First-principles data

crystal & space group & system & method & remark & result \\
\hline
MoO$_{2}$I$_{2}$ adsorbed on the Mo(321) surface precovered with 10.8 × 10^14 O atoms/cm² & - & 1.11 nm² surface supercell & optB88-vdW//rev-vdW-DF2 & the same calculation in rev-vdW-DF2 missed its lab check on clean surfaces; the layer rearranges into a higher form than its reference, and a lower one may exist; it may split as it lands & surface binding energy of the adsorbate, E$_{b}$ (negative if bound) -3.48 eV; coverage-induced change in adsorption energy from the clean surface (positive if weaker) 3.41 eV \\
aqueous [Au(HSO4)(H2O)3]²⁺ & - & square planar, singlet, ligand bound by 1 sulfuryl O, protonated at sulfuryl O; ligand, in any protonation state: sulfate & B3LYP-D4/C-PCM with no outer waters & - & Au–sulfuryl O bond length 1.990 Å; shortest Au–O$_{w}$ bond distance 2.009 Å; longest Au–OH2 bond length 2.029 Å \\
baddeleyite-type hafnium oxide & - & C on the O site adjacent to the O vacancy (C$_\text{O}$–V$_\text{O}$), 4-fold Hf-coordinated O site (mean distance 2.20 Å) and 3-fold Hf-coordinated O site (mean distance 2.08 Å), total magnetic moment 1 μB for q = -1 and 0 μB for q = -2, metastable configuration for q = -2 & HSE06 + one-dimensional multiphonon theory & such values missed their lab check badly, and real capture can be far faster & electron capture cross section by direct multiphonon emission at 300 K for the defect in charge state -1 5.6e-18 cm²; electron capture cross section by direct multiphonon emission at 150 K for the defect in charge state -1 1.6e-18 cm²; electron capture cross section by direct multiphonon emission at 450 K for the defect in charge state -1 9.1e-18 cm²; direct multiphonon rate coefficient for electron capture at T = 300 K into the defect with initial charge q = -1 5.3e-11 cm³/s; thermal activation energy of σ$_{n}$ near 300 K, electron capture at q = -1 0.04 eV \\
reaction Ir(acac)(CO)2* → Ir(CH3C(O)CC(CH3)O)(CO)2* + H* on Ir(211) precovered with 5.5 H per nm² & - & 1.82 nm² cell, acac: acetylacetonate & RPBE//rev-vdW-DF2 & an adsorbed state may be short-lived; the barrier may be far too high, as the path may not begin at the reactant's lowest pose & energy barrier for the surface reaction from the adsorbed initial state 0.64 eV \\
MoOCl* dissociation into MoO* and Cl* on Si-terminated Mo$_{3}$Si(110) with 11.8 preadsorbed O atoms per nm² & - & 1.35 nm² surface supercell & harmonic transition-state theory on optB88-vdW//rev-vdW-DF2 & the same calculation in rev-vdW-DF2 missed its lab check on clean surfaces' barriers; the surface itself rearranges; the layer rearranges into a higher form than its reference, and a lower one may exist; the layer has a lower arrangement that the search missed; the barrier may be too high, as the path starts above the reactants' lowest state & log10(k$_{f}$/s⁻¹) at 200 °C -5.4; log10(k$_{f}$/s⁻¹) at 300 °C -2.3; log10(k$_{f}$/s⁻¹) at 400 °C -0.2 \\
wurtzite AlN & P63mc & S on N's site next to Si on Al's site, charge +1, spin 1/2, about Cs symmetry & HSE06 & - & total aluminum spin population 0.26 electrons; total nitrogen spin population 0.36 electrons; total sulfur spin population 0.01 electrons; total silicon spin population 0.38 electrons \\
Si$_{3}$H$_{8}$* → SiH$_{3}$SiHSiH$_{3}$* + H* on the Si-terminated TaSi$_{2}$(10$\bar{1}$2) surface with 7.9 CH$_{3}$/nm² preadsorbed & - & 1.53 nm² surface supercell & optB88-vdW//rev-vdW-DF2 & the same calculation in rev-vdW-DF2 missed its lab check on clean surfaces' barriers; the layer has a lower arrangement that the search missed; the saddle has no imaginary mode on a rigid slab; the surface itself rearranges; counts from the reactant's rearranged layer; the top may be too high, as its layer is in a higher form than the reactant's; any barrier to entering the layer is left out; the saddle is mainly another motion than the bond's breaking; further bonds break past the saddle & E$_{TS}$ relative to the gas-phase reactant 1.32 eV \\
short-circuited Ru(0001)/Hf$_{0.5}$Zr$_{0.5}$O$_{2}$(111)/Ru(0001) capacitor with a polar Pca2_1 film & - & 6 cation planes thick, ordered alloy, hcp Ru strained to fit the film, single domain, polarization counted from cubic fluorite, with Ga in place of all the outermost cations and 1/2 O removed for each outermost cation at its top interface, at the bottom electrode & RPBE on r2SCAN+rVV10 geometries & the same calculation in r2SCAN+rVV10 missed its lab check; an interface reacted; includes any change in the interface's bonding & Δφ$_{Bn}$ on switching P from pointing toward the electrode to pointing away from it -0.15 eV \\
SiO2 on Si(110) & - & O atom (bonded to 1 B at 1.36 Å and 1 Si at 1.62 Å with an angle of 130°; bonded to the added B; 5.2 Å into the amorphous SiO2 from the interface) at a Si dangling bond (backed by three O) with B in place of the Si (charge 0; 4.1 Å into the amorphous SiO2 from the interface) in a stack & r2SCAN ΔSCF on HSE06 geometries & atoms' shifts narrowly missed their lab check; one small model of the interface & E$_{B}$ − ⟨E$_{B}$⟩ for O 1s (average taken inside the amorphous SiO$_{2}$ without the defect) 0.12 eV \\
aqueous conversion of [Cd(C3H2O4)(OH)(H2O)3]⁻ (distorted trigonal bipyramidal, singlet, ligand bound by 1 carboxyl O) to [Cd(C3H2O4)(OH)(H2O)]⁻ (tetrahedral, singlet, ligand bound by 2 carboxyl O) & - & balanced by liquid water; ligand, in any protonation state: malonate & r2SCAN-D4/SMD//B3LYP-D4 with no outer waters & not checked against measurements & Gibbs energy change under standard-state conditions at 25 °C -7.7 kJ/mol \\
missing O atom near the interface of amorphous Y$_{2}$O$_{3}$ with amorphous SiO$_{2}$ & - & d = 0.2 Å from interface 1 into a-SiO$_{2}$, first shell 2 Si / 1 Y & HISS & one site in one model; a metastable level in HSE06; the same calculation in HSE06 missed its lab check & ε(+1/0) − E$_{VBM}$, a-Y$_{2}$O$_{3}$ 1.01 eV \\
a-SiO$_{2}$ on a-InGaZnO$_{4}$ (model 2) & - & O atom (bonded to 1 H at 0.96 Å, 1 Si at 1.68 Å and 1 In at 2.39 Å; bonded to the added H; 2.0 Å into the amorphous SiO2 from the interface) at interstitial H (charge +1; 2.8 Å into the amorphous SiO2 from the interface) in a stack & HSE06 & one small model of the interface & O IAO charge (ground state) -0.79 e \\
the reaction SiH2I2* → SiHI2* + H* on Si-terminated NbSi2(10-12) precovered with 7.8 CH3O per nm² & - & 1.53 nm² cell & rev-vdW-DF2 & this method missed its lab check on clean surfaces' barriers; the surface itself rearranges; it may split as it lands; the barrier may be too high, as the path starts above the reactants' lowest state; the layer rearranges into a higher form than its reference, and a lower one may exist; the barrier may be too low, as DFT didn't follow the whole path & energy barrier for the surface reaction from the adsorbed initial state 1.48 eV \\
RuAl (ruthenium aluminide) & Pm$\bar{3}$m & freestanding 0.78 nm thick membrane with (111) surface orientation, made, 9-atomic-layer slab, Al termination on both surfaces, 300 K, current ∥ [10$\bar{1}$], atomic-sphere projection & r2SCAN & - & ballistic conductance projected onto layer 5 from the top (Al), normalised to the total 0.6 % \\
reaction Ru(CH3)Cp(CO)2* → Ru(CH3)Cp(CO)* + CO* on Ru(0001) precovered with 10.1 O per nm² & - & 1.59 nm² surface supercell & harmonic transition-state theory on RPBE//rev-vdW-DF2 & may be too fast, as any rise to the separated fragments isn't counted & log10 of the reactive sticking coefficient at 300 °C, neglecting site blocking by the layer -21.9 \\
amorphous Ga-Zn-O with Ga:Zn = 2:1 & - & Ga atom (bonded to 5 O; 2.40 Å from the defect) at interstitial H (charge +1; as a hydroxyl; nearest metals Ga at 2.4 Å, Zn at 2.5 Å, Ga at 2.6 Å, Ga at 3.0 Å and Ga at 3.1 Å) & HSE06 on r2SCAN geometries & such values missed their lab check; a learned potential made the glass & ⁷¹Ga NMR quadrupolar coupling parameter C_Q -19.4 MHz \\
Ni (nickel) & Fm$\bar{3}$m & - & PBEsol & not checked against measurements & area-normalized bulk ballistic conductance G$_{bal}$/A along [1$\bar{2}$1] at 300 K 1.90 ×10¹⁵ S/m² \\
lutetium–rhenium neutral-atom pair in isolation & - & lowest-lying state found, measured from the free-atom dissociation limit & scalar-relativistic PBE0 & not checked against measurements; lacks spin-orbit coupling, which matters here & potential energy of interaction with the atoms 1.8 Å apart 2.777 eV; potential energy of interaction with the atoms 2 Å apart -0.392 eV; potential energy of interaction with the atoms 2.2 Å apart -1.573 eV \\
HCN adsorbate on the CoAl(110) slab with mixed Al–Co termination and a pre-existing I adlayer of 2.2 atoms/nm² & - & 0.91 nm² surface supercell & rev-vdW-DF2 & this method missed its lab check on clean surfaces & surface binding energy of the adsorbate, E$_{b}$ (negative if bound) -2.35 eV; coverage-induced change in adsorption energy from the clean surface (positive if weaker) -0.06 eV \\
*Al(CH$_{3}$)$_{3}$ decomposition to *Al(CH$_{3}$)$_{2}$ + *CH$_{3}$ over the Al-terminated (110) facet of Al$_{3}$Ti already covered by 15.0 F adatoms per nm² & - & 1.4 nm² surface supercell & rev-vdW-DF2 & this method missed its lab check on clean surfaces' barriers; the layer has a lower arrangement that the search missed; the saddle has no imaginary mode on a rigid slab; the surface itself rearranges; may include a further rebuilding of the surface; any barrier to entering the layer is left out; the saddle is mainly another motion than the bond's breaking & E$_{TS}$ relative to the gas-phase reactant -0.13 eV \\
ordered AlSb$_{0.125}$As$_{0.875}$ & F$\bar{4}$3m & Mn interstitial (Mn$_\text{i}$), ordered alloy & r2SCAN with HSE06 band edges & a lower state may be missing & zero-phonon line for hole capture in charge state +1 1.12 eV; relaxation energy for hole capture in charge state +1 0.17 eV; average phonon energy ⟨ħω⟩ for hole trapping at a defect of charge +1 34 meV; lower bound on the HR factor for hole capture at charge +1 5.0; crossing-point barrier for nonradiative multiphonon hole capture by the center in charge state +1 1.33 eV; emission linewidth at 300 K for hole capture by the +1 charge state 0.24 eV \\
amorphous In-Ga-O with In:Ga = 1:2 & - & Ga atom (bonded to 4 O at 1.81 to 1.87 Å), non-defective cell, melt-quench realization 8 & LAK on r2SCAN geometries & such values missed their lab check; a learned potential made the glass & ⁷¹Ga NMR quadrupolar coupling parameter C_Q 20.1 MHz \\
baddeleyite (zirconia) & - & N on the O site adjacent to Y on the Zr site (N$_\text{O}$–Y$_\text{Zr}$), charge +1, spin 1/2, on the O site with 3 Zr at a mean 2.09 Å, about C1 symmetry, nucleus: O with 3 Zr at 2.08 to 2.17 Å, 2.63 Å from the atom with the most spin & HSE06 & - & oxygen-17 hyperfine interaction tensor eigenvalue closest to zero 0.01 MHz; principal component of A(¹⁷O) with the second-largest magnitude -0.39 MHz; oxygen-17 hyperfine interaction tensor eigenvalue farthest from zero -14.5 MHz; core spin-polarisation contribution to A$_{iso}$(¹⁷O) 3.81 MHz \\
Si_2O≡Si dangling bond near the Si(001)/HfO$_{2}$ interface & - & 0.4 Å into the Si from interface 1, the upper (001) face of Si against HfO2, total charge -1, reaction: Si-H → H in one of that atom's back bonds & HISS & one path at one site in one model; a carrier stays in the bands, so the reacting atoms have another charge; the same calculation in HSE06 missed its lab check & barrier for the forward reaction 2.16 eV; E$_{a}$,rev 0.12 eV; E$_{FS}$ − E$_{IS}$ 2.04 eV \\